| crystal | symmetry | system | theory | remark | result |
|---|---|---|---|---|---|
| 4H-SiC | - | Pd_Si defect, 4H polytype, charge -1, spin 3/2, on the hexagonal site of Si, about C3v symmetry, nucleus: Pd with 4 C at 2.08 to 2.09 Å, part of the defect and with the most spin | HSE06 | transition-metal guests' couplings missed their lab check; the orbital term is left out, and may be large | axial ¹⁰⁵Pd hyperfine coupling b (A∥ = a + 2b) 0.50 MHz |
| monolayer of WSe2 | - | one impact of a neutral 25 eV Ar atom, incident along the normal, aimed at a point 0.1 Å from the highest W atom, on a line that passes 1.84 Å from Se at the top and 1.87 Å from Se at the top, slab at 0 K, depths below the host's highest atom, negative above it | r²SCAN molecular dynamics | one trajectory, not a mean | gain in potential energy (at 1.2 fs) -0.02 eV; gain in potential energy (at 7.1 fs) 0.10 eV; gain in potential energy (at 13.1 fs) 1.00 eV; gain in potential energy (at 19.2 fs) 4.67 eV; gain in potential energy (at 26.4 fs) 13.01 eV; gain in potential energy (at 42.9 fs) 17.21 eV |
| H-covered diamond(001)-2×1 | - | reaction Cl(g) + H* → HCl(g) (abstraction by a radical) at a surface C atom, 1.01 nm² cell | HSE06-D3(BJ)//r²SCAN+rVV10 with a CCSD(T) cluster correction | not checked against measurements | reaction energy (from the separated reactants to the separated products) 0.24 eV |
| WN | Pm3̄m, No. 221 | Ca diffusing interstitially | PBEsol on r²SCAN geometries | not checked against measurements | migration barrier (in all three dimensions) 6.80 eV; solution energy at the highest saddle (against bulk Ca) 7.15 eV |
| the reaction Hacac* → acac* + H* on Rh(100) | - | Hacac: acetylacetone (enol), acac: acetylacetonate | harmonic transition-state theory on r²SCAN+rVV10//rev-vdW-DF2 | the same calculation in rev-vdW-DF2 missed its lab check on barriers | log10 of the forward rate constant in s⁻¹ (200 °C) 4.9; log10 of the forward rate constant in s⁻¹ (300 °C) 6.5; log10 of the forward rate constant in s⁻¹ (400 °C) 7.6; log10 of the backward rate constant in s⁻¹ (300 °C, per site at unit coverages) 4.4; log10 of the reaction probability per collision from the gas (300 °C) 0.0 |
| amorphous In-Ga-O with In:Ga = 1:2 | - | Ga atom (bonded to 4 O; 3.84 Å from the defect) at an O vacancy (charge +2; the missing O was bonded to 1 In and 2 Ga; nearest metals Ga at 1.7 Å, Ga at 2.0 Å, In at 2.5 Å, Ga at 3.0 Å and Ga at 3.0 Å) | HSE06 on r²SCAN geometries | such values missed their lab check; a learned potential made the glass; the sign means little, as η is near 1 | quadrupole coupling C_Q of ⁷¹Ga 18.5 MHz |
| ordered Hf₀.₅Zr₀.₅O₂ | Pc, No. 7 | F_O-Sc_Hf pair, polar orthorhombic phase, Hf and Zr in alternate (001) planes, charge -1, spin 1/2, on the O site with 2 Hf and 1 Zr at a mean 2.11 Å, about C1 symmetry, nucleus: Zr with 7 O at 2.02 to 2.30 Å, 3.52 Å from the atom with the most spin | r²SCAN on HSE06 geometries | not checked against measurements | quadrupole coupling eQVzz/h of ⁹¹Zr 23.2 MHz |
| the reaction Al(CH3)ClF* → Al(CH3)F* + Cl* on Al/Ru-terminated RuAl(110) | - | - | RPBE//rev-vdW-DF2 | - | activation barrier from the adsorbed reactant 0.14 eV; energy of the transition state relative to the gas-phase reactant -0.86 eV |
| hexagonal GeO₂ | - | Mg_Ge defect, total magnetization 4 μB (charge +2) and 3 μB (charge +1), defect in a metastable atomic configuration at charges +2 and +1 | DD-r²SCAN | the same atoms are lower as another defect; such values missed their lab check | vertical emission energy if radiative (electron capture at charge +2) 4.56 eV; vertical photoionization energy (electron release from charge +1) 7.27 eV; vertical emission energy if radiative (hole capture at charge +1) 0.56 eV; vertical photoionization energy (hole release from charge +2) 3.26 eV |
| hydroxylated rutile SnO₂(110) with terminal OH at 4.7 nm⁻² and bridging OH at 4.7 nm⁻² | - | reaction O-ZnCl* + H2O → O-Zn(OH)* + HCl (co-reactant's ligand exchange; following O-H* + ZnCl2 → O-ZnCl* + HCl; the grafted Zn is bonded to one O and one OH of the surface), surface cell area 1.29 nm² | rev-vdW-DF2//r²SCAN+rVV10 | not checked against measurements; sensitive to the slab's thickness | adsorption energy before reaction (negative if bound) -0.97 eV; reaction energy (from the separated reactants to the separated products, at the best site found) 0.98 eV |
| hydroxylated monoclinic HfO₂(1̄11) surface (2.3 terminal OH/nm², 2.3 bridging OH/nm²) | - | C atom (in C2H6Al; bonded to 3 H and Al, and to Hf of the surface) of the adsorbed product of the step O-H* + AlMe3 → O-AlMe2* + CH4, surface coverage 0.76 nm⁻² | r²SCAN on r²SCAN+rVV10 geometries | the product may have lower forms | Bader charge of C (ground state) -0.73 e; Bader charge of C (with the core hole, counting its charge) -1.34 e; adsorbate's gain of Bader electrons with the core hole (which overstates the charge transfer) 0.15 |
| unpassivated germanium (100) in the p(2×2) tilted-dimer structure | - | surface Ge atom (bonded to 3 Ge, and to O of the adsorbate; 0.6 Å below the adsorbate-free surface's top heavy atom) beside intact adsorbed acetone, surface coverage 0.78 nm⁻² | r²SCAN ΔSCF on r²SCAN+rVV10 geometries | a 3p hole stands in for the 3d one | core-level Ge 3d5/2 binding energy (from the vacuum level of the adsorbate-free surface, calibrated to one measured line) 33.90 eV; core-level Ge 3d5/2 binding-energy shift (relative to the substrate's own line) 0.11 eV; initial-state part of the Ge 3d5/2 shift (relative to the substrate's own line) -0.07 eV; final-state (screening) part of the Ge 3d5/2 shift (relative to the substrate's own line) 0.18 eV |
| rhombohedral LaAlO₃ | - | Ca_La-Hᵢ pair, most stable geometry for each charge state | HSE06 | rough, as the host's stress is far from linear; the pair may not be bound; not checked against measurements | relaxation volume (charge -2, Fermi level at the valence band top) 5.1 Å³; relaxation volume (charge -2, Fermi level at the conduction band bottom) 8.0 Å³; slope of the formation energy with tensile biaxial strain in the (001) plane (charge -2, Fermi level at the valence band top) -8 meV/%; slope of the formation energy with tensile strain under uniaxial stress along [100] (charge -2, Fermi level at the valence band top, minimum over orientations) -139 meV/%; slope of the formation energy with tensile strain under uniaxial stress along [100] (charge -2, Fermi level at the valence band top, maximum over orientations) 69 meV/% |
| bare C54-TiSi2(001) | - | Si atom (in CH3Cl2Si; bonded to C and 2 Cl, and to Si of the surface) of reacted SiMeCl3 (split into CH3Cl2Si (on Si and Ti) and Cl (on Ti)), coverage 0.64 per nm² | r²SCAN on r²SCAN+rVV10 geometries | the thin slab distorts; the surface is metastable, as it has a lower form; other products may be lower | Bader charge of Si (ground state) 1.58 e; Bader charge of Si (with the core hole, counting its charge) 0.92 e; adsorbate's gain of Bader electrons with the core hole (which overstates the charge transfer) 0.85 |
| decomposition of adsorbed Hf(NH₂)Br₃ to adsorbed HfBr₃ and adsorbed NH₂ on Hf/N-terminated HfN(100) | - | - | rev-vdW-DF2 | this method missed its lab check | activation barrier from the adsorbed reactant 1.50 eV |
| bare Ru(0001) | - | band of the C-C stretch of CH bonded to two C and Ru (mixed with the skeletal bend at Ru bonded to two C and 9 Ru; the 4th highest in wavenumber of 5 such; one mode per cell) at the reacting site after the step RuCp2 → Ru(C5H5)* + C5H5*, 1.0 nm² cell | r²SCAN+rVV10 | such values missed their lab check in r2SCAN+rVV10; the product may have lower forms | harmonic wavenumber 996 cm-1; harmonic wavenumber with D in place of H 955 cm-1 |